Calculated properties

orthorhombic BaGd<sub>2</sub>O<sub>4</sub> [#62]
functional: DFT-PBEsol
highest LO frequency of the IR-active modes: 558 1/cm

Na2MoO4 [Fd-3m]
functional: DFT-r2SCAN
highest LO frequency of the IR-active modes: 916 1/cm